Simulation summary

[r2SCAN on HSE06 geometries] wurtzite AlN [P6₃mc], Ca–S complex (Ca_{Al}–S_{N}), charge +1, spin 1/2, about Cs symmetry, nucleus: N with 3 Al at 1.83 to 1.85 Å and 1 Ca at 2.16 Å, 3.78 Å from the atom with the most spin, mean of 2 alike (remark: in a test radical the isotropic part was over 25% off the all-electron value): isotropic ¹⁴N hyperfine coupling a = 2.03 MHz, axial ¹⁴N hyperfine coupling b (A∥ = a + 2b) = 2.23 MHz